TiMo2 (I4/mmm), (110) surface, 6.6 Å film / MVS / work function 4.68 eV
Zr3Ag5, (110) slab, about 7 Å thick, with Au for the outermost Ag / MS1 / work function 4.21 eV